Q: What does one-shot HSE06 on r²SCAN+rVV10 orbitals and geometries give for a free-standing (100) film of 8 cation layers cut from tetragonal (P42/nmc) ZrO2 (indexed on a 3.6 × 3.6 × 5.2 Å cell, 1×2 cell, bare) (remark: not checked against measurements; it may have no barrier to the lower form; only metastable)?
A: The surface energy (mean of both faces) is 1.46 J/m² and the energy difference E − Em (m: bulk monoclinic P21/c phase) is 522.7 meV per cation.

Task: estimate the PBEsol on r²SCAN+rVV10 geometries result for an isolated slab with 8 metal-atom layers built from bulk ferroelectric Pca21 Hf0.5Zr0.5O2 in the (101) orientation (polar axis c, Hf and Zr in alternate planes, with 1 × (O replaced by N on the positive face and H⁺ added on the negative face) per 37 Å² cell) (remark: not checked against measurements).
Answer: surface energy (mean of both faces, relative to the crystal and free NH3 and H2O at 0 K) 1.92 J/m², E_rel w.r.t. bulk monoclinic P21/c, NH3(g) and H2O(g) at 0 K 606.5 meV per cation, E(parent bulk) − E(monoclinic P21/c bulk) 55.2 meV per cation and reaction energy ΔEr of the bare film with NH3, releasing H2O, per pair of charges placed on the faces (negative if exothermic) 0.406 eV